Calculated properties

triclinic In4Al3P4As3 [P1], neutral missing As atom (next to 3 Al and 1 In), 28-atom cell, chemical potentials of the pure elements by vdW-DF2 → formation energy 3.12 eV
rhombohedral SrS2O6 [R3], 2D form, thickness 1 layer by HSE06+D3 → mean distance to the nearest neighbour 1.563 Å, height between the outermost atoms 2.846 Å, lattice constant a 5.940 Å
tetragonal MgPdGa [I4mm], neutral antisite Mg on the Ga sublattice, 27-atom cell, chemical potentials of the pure elements by PBEsol → formation energy 0.32 eV
La6AlSb2 [P-62m], (10-10) surface, 7.3 Å film by optB88-vdW (remark: doubtful: it includes the strain energy of another functional's geometry) → surface energy 0.94 J/m²
monoclinic Ba2CaUO6 [P21/c] by SevenNet-l3i5 (machine-learned potential) → volume 16.9 Å³ per atom
hexagonal Ti6BP2 [P-62m], (10-10) surface, 16.9 Å thick layer by r2SCAN → surface energy 2.40 J/m²
ecandrewsite (ZnTiO3), Ge at the O position, site fraction 1/24 by TASK (remark: doubtful: the cells may differ in a second way, such as a distortion that only some of them made, so their differences needn't come from the stated change) → theoretical widest gap near the Fermi level 2.058 eV, theoretical gap between filled and empty levels 1.148 eV; vs experimental value: undoped ZnTiO3 (R-3): band gap 3.1 eV
hexagonal Mg2Sc3Pd3 [P63/mcm] by HISS → density of states within about 0.4 eV of the Fermi level 0.590 states/eV per atom
tetragonal TiPt2Al [P4/mmm] by PBEsol → volume 14.6 Å³ per atom
rhombohedral MgCd6Se3Te4 [R3m], Bi at the Cd position (site 5 of 6), site fraction 1/18 by BEEF-vdW (remark: doubtful: the moment doesn't fit the electron count, so bands are partly filled on this k-mesh) → net spin moment of the cell 0.778 μB, largest spin moment on one atom 0.266 μB
orthorhombic MgCdTe2 [Fdd2] by HSE06 → electron effective mass 0.15 electron masses
ZrGa2-type TiAl2 by vdW-DF → density of states within about 0.4 eV of the Fermi level 0.486 states/eV per atom